First-principles data

According to TASK, Ga2B2P3Sb (R3m) (+4.5% biaxial strain in the (0001) plane) has a calculated energy band gap of 0.41 eV.
According to HSE06, cubic KFeO$_{3}$ (Pm$\bar{3}$m) has a formation energy of -0.95 eV per atom.
At the r2SCAN+SOC level, rhombohedral Sc$_{3}$Hf$_{2}$N$_{4}$ (R$\bar{3}$m) shows a formation energy of -1.88 eV per atom.
At the PET-MAD-S 1.6 (machine-learned potential) level, rhombohedral ReB$_{3}$ (rhenium triboride) (R$\bar{3}$m) shows a volume of 8.9 A^3/atom.
At the mBEEF level, orthorhombic Pd$_{5}$Au (Cmmm) shows a density of states within about 0.2 eV of the Fermi energy of 1.647 states/eV per atom.
At the PBEsol level, V2AuAl (I4/mmm) shows a bulk modulus K of 185 GPa.
According to LDA, tetragonal Tl$_{2}$SeCl$_{4}$Br$_{2}$ (I4/mmm) (-1.5% (001) biaxial strain) (remark: doubtful) has a hole effective mass (harmonic mean over directions) of 1.218 m₀.
According to HSE06, trigonal MgGeIn$_{2}$O$_{5}$ (P3m1) has a calculated direct band gap of 2.345 eV and a median optical excitation energy of 7.143 eV.